Computed values

CaMgRh [No. 189]
functional: DFT (r2SCAN)
rhodium 4d occupation number per atom: 9.1
Rh 4d-band center vs. E$_F$ (occupied states): -1.68 eV

Li$_2$(SH)(SeH) [No. 26]
functional: DFT (r2SCAN)
formation enthalpy: -0.80 eV per atom